Compound & System & Theory & Length of the new Ge-Ga bond in the product [Å] & Length of the new H-Ga bond in the product [Å] \\
\hline
clean GaN(0001)-(2×2) with Ga adatoms & reaction GeH4(g) → GeH3* + H* (dissociative adsorption; GeH3 goes to the Ga rest atom and H to the Ga adatom) at an adatom and the nearest rest atom (bare Ga and bare Ga), 1.05 nm² surface cell & r2SCAN+rVV10 & 2.44 & 1.83 \\